[r2SCAN+rVV10] a-Si0.63La0.37O1.275N0.36 (remark: a learned potential made the glass): Cahill-Pohl minimum thermal conductivity at 300 K = 0.97 W/(m K), Cahill-Pohl minimum thermal conductivity at high temperature = 1.1 W/(m K), longitudinal speed of sound = 5.38 km/s, transverse speed of sound = 2.98 km/s
[r2SCAN+rVV10] amorphous 86.9Al2O3-13.1SiO2 (mol%) (remark: a learned potential made the glass): Cahill-Pohl minimum thermal conductivity at 300 K = 1.4 W/(m K), Cahill-Pohl minimum thermal conductivity at high temperature = 1.9 W/(m K), longitudinal speed of sound = 8.01 km/s, transverse speed of sound = 4.44 km/s
[r2SCAN+rVV10] amorphous 82.4ZrO2-17.6Al2O3 (mol%) (remark: a learned potential made the glass): Cahill-Pohl minimum thermal conductivity at 300 K = 1.2 W/(m K), Cahill-Pohl minimum thermal conductivity at high temperature = 1.4 W/(m K), longitudinal speed of sound = 6.24 km/s, transverse speed of sound = 3.35 km/s
[r2SCAN+rVV10] a-Si38Se62 (remark: a learned potential made the glass; its conductivities tend to be high): Cahill-Pohl minimum thermal conductivity at 300 K = 0.29 W/(m K), Cahill-Pohl minimum thermal conductivity at high temperature = 0.30 W/(m K), longitudinal speed of sound = 2.52 km/s, transverse speed of sound = 1.39 km/s
[r2SCAN+rVV10] amorphous Si88K12 oxide (remark: a learned potential made the glass; the cells have voids): Cahill-Pohl minimum thermal conductivity at 300 K = 0.94 W/(m K), Cahill-Pohl minimum thermal conductivity at high temperature = 1.1 W/(m K), longitudinal speed of sound = 5.39 km/s, transverse speed of sound = 3.21 km/s
[r2SCAN+rVV10] a-Si0.56Zr0.23Sr0.16Mg0.05O0.648N0.761 (remark: a learned potential made the glass): Cahill-Pohl minimum thermal conductivity at 300 K = 1.1 W/(m K), Cahill-Pohl minimum thermal conductivity at high temperature = 1.3 W/(m K), longitudinal speed of sound = 6.43 km/s, transverse speed of sound = 3.51 km/s
[r2SCAN+rVV10] amorphous 87.2SiO2-6.4Na2O-6.4CaO (mol%) (remark: a learned potential made the glass): Cahill-Pohl minimum thermal conductivity at 300 K = 1.0 W/(m K), Cahill-Pohl minimum thermal conductivity at high temperature = 1.1 W/(m K), longitudinal speed of sound = 5.59 km/s, transverse speed of sound = 3.29 km/s
[r2SCAN+rVV10] amorphous Ge50Sn10Te23S17 (remark: a learned potential made the glass; its conductivities tend to be high): Cahill-Pohl minimum thermal conductivity at 300 K = 0.41 W/(m K), Cahill-Pohl minimum thermal conductivity at high temperature = 0.42 W/(m K), longitudinal speed of sound = 3.18 km/s, transverse speed of sound = 1.80 km/s
[r2SCAN+rVV10] amorphous 48.6ZrO2-40.9HfO2-10.5Ta2O5 (mol%) (remark: a learned potential made the glass): Cahill-Pohl minimum thermal conductivity at 300 K = 0.95 W/(m K), Cahill-Pohl minimum thermal conductivity at high temperature = 1.1 W/(m K), longitudinal speed of sound = 5.00 km/s, transverse speed of sound = 2.60 km/s
[r2SCAN+rVV10] amorphous Hf36Sc26Zr23Al15 oxide (remark: a learned potential made the glass): Cahill-Pohl minimum thermal conductivity at 300 K = 1.1 W/(m K), Cahill-Pohl minimum thermal conductivity at high temperature = 1.2 W/(m K), longitudinal speed of sound = 5.61 km/s, transverse speed of sound = 2.94 km/s
[r2SCAN+rVV10] amorphous 88TiO2-12PbO (mol%) (remark: a learned potential made the glass): Cahill-Pohl minimum thermal conductivity at 300 K = 1.0 W/(m K), Cahill-Pohl minimum thermal conductivity at high temperature = 1.2 W/(m K), longitudinal speed of sound = 5.32 km/s, transverse speed of sound = 2.80 km/s
[r2SCAN+rVV10] a-Sb59Sn6Se35 (remark: a learned potential made the glass; its conductivities tend to be high): Cahill-Pohl minimum thermal conductivity at 300 K = 0.28 W/(m K), Cahill-Pohl minimum thermal conductivity at high temperature = 0.29 W/(m K), longitudinal speed of sound = 2.43 km/s, transverse speed of sound = 1.33 km/s
[r2SCAN+rVV10] amorphous 67TiO2-33GeO2 (mol%) (remark: a learned potential made the glass): Cahill-Pohl minimum thermal conductivity at 300 K = 0.98 W/(m K), Cahill-Pohl minimum thermal conductivity at high temperature = 1.1 W/(m K), longitudinal speed of sound = 5.20 km/s, transverse speed of sound = 2.80 km/s
[r2SCAN+rVV10] a-As13Te87 (remark: a learned potential made the glass; its conductivities tend to be high): Cahill-Pohl minimum thermal conductivity at 300 K = 0.23 W/(m K), Cahill-Pohl minimum thermal conductivity at high temperature = 0.23 W/(m K), longitudinal speed of sound = 2.14 km/s, transverse speed of sound = 1.14 km/s
[r2SCAN+rVV10] amorphous Si89Ti11 oxide (remark: a learned potential made the glass): Cahill-Pohl minimum thermal conductivity at 300 K = 1.0 W/(m K), Cahill-Pohl minimum thermal conductivity at high temperature = 1.1 W/(m K), longitudinal speed of sound = 5.54 km/s, transverse speed of sound = 3.30 km/s
[r2SCAN+rVV10] amorphous 85TiO2-15TeO2 (mol%) (remark: a learned potential made the glass): Cahill-Pohl minimum thermal conductivity at 300 K = 1.1 W/(m K), Cahill-Pohl minimum thermal conductivity at high temperature = 1.2 W/(m K), longitudinal speed of sound = 5.63 km/s, transverse speed of sound = 3.02 km/s